Simulation summary

[r2SCAN+rVV10] sodium copper selenide NaCu4Se4 [P4/mmm, No. 123]: net moment = 0.00 μB per atom
[PBE] rubidium indium oxide RbInO2 [I-42d, No. 122]: net moment = 0.00 μB per atom
[r2SCAN+U] potassium cobalt iron oxide K4Co3FeO8 [P1, No. 1]: net moment = 0.06 μB per atom
[r2SCAN] LaNO2V [P212121, No. 19]: net moment = 0.00 μB per atom
[r2SCAN] cadmium pyroborate [C2, No. 5]: net moment = 0.00 μB per atom
[r2SCAN] neptunium nickel boride NpNiB4 [I4/mmm, No. 139] (remark: the magnetic order is undecided): net moment = 0.67 μB per atom
[r2SCAN] CrSeI [I41md]: net moment = 1.00 μB per atom
[r2SCAN+D4] C2Cl3O2Pt2 [P-1, No. 2]: net moment = 0.00 μB per atom